DFT results

a free-standing (011) film of 8 cation layers cut from polar orthorhombic (Pca21) HfO2, polar axis c, with 1 HCl taken up on each face per 37 Å² cell by one-shot HSE06 on r²SCAN+rVV10 orbitals and geometries (remark: not checked against measurements; includes the effect of the field from its faces' net charge; it may have no barrier to the lower form; only metastable) → excess energy per surface area (mean of both faces, relative to the crystal and free HCl at 0 K) 0.746 J/m², energy relative to the bulk monoclinic (P21/c) phase and free HCl at 0 K 288.0 meV per cation
free-standing (011) slab of polar orthorhombic (Pca21) Hf$_{0.5}$Zr$_{0.5}$O$_2$ with 5 cation layers, P$_s$ along c, interleaved Hf and Zr atomic layers, nothing adsorbed by HSE06 on r²SCAN+rVV10 geometries (remark: not checked against measurements; includes the effect of the field from its faces' net charge; it may have no barrier to the lower form; only metastable) → excess energy per surface area (mean of both faces, relative to the crystal) 1.646 J/m², energy relative to the bulk monoclinic (P21/c) phase 836.6 meV per cation